DFT results

Y8NTe4S3 in R-3m by r2SCAN meta-GGA => field gradient Vzz (N) 0.02 ×10²¹ V/m², field gradient Vzz (S) 1.45 ×10²¹ V/m², field gradient's asymmetry (S) 0.82, quadrupole coupling size (S) 2.43 MHz, highest NQR line (S) 1.35 MHz
CmNbO4 in P2/c by r2SCAN meta-GGA => electron density of states mass 3.7 m_e, effective density of conduction states at 300 K 1.8e+20 per cm³, distance to the next conduction band of its spin 0.07 eV, hole mass 8.4 m_e, hole density of states mass 9.1 m_e, effective density of valence states at 300 K 6.9e+20 per cm³
SbSe6Y3 in No. 36 by r2SCAN+rVV10 => theoretical band gap 1.05 eV
vanadium(III) fluoride in No. 14 by r2SCAN+U => mean Bader basin volume (V) 7.8 Å³, mean Bader basin volume (F) 14.3 Å³
FeNiO6Y2 in No. 14 by HSE06 hybrid DFT => theoretical band gap 0.00 eV
AuRhTa2 in No. 47 by r2SCAN meta-GGA => states at Fermi level with spin-orbit coupling 0.62 per eV per atom
AgCl5Cs2 in No. 107 by r2SCAN+rVV10 shifted to the HSE06 gap => refractive index at 589 nm (across c) 0.30, refractive index at 589 nm (along c) 0.35
GaNd3O6 in No. 36 by r2SCAN meta-GGA => electron mass (along a) 0.48 m_e, electron mass (along b) 0.52 m_e, electron mass (along c) 0.53 m_e
Cl12IrRb4Sb in No. 123 by r2SCAN+rVV10 => states at the Fermi level 0.23 per eV per atom
Y2Be2SiO7 in P-421m by r2SCAN meta-GGA => distance to the next valence band 0.00 eV
Al2Ir3Mn in No. 123 by r2SCAN meta-GGA => mean interband ε2 from 800 to 2500 nm 22
Cs3F7Ru in No. 127 by r2SCAN meta-GGA => mean Bader basin volume (Cs) 34.8 Å³, mean Bader basin volume (Ru) 10.3 Å³, mean Bader basin volume (F) 15.8 Å³